Calculations on SrCaPdNiAs$_{4}$ (space group P1) with MACE-MPA-0 (machine-learned potential) yield a volume of 20.7 Å³ per atom.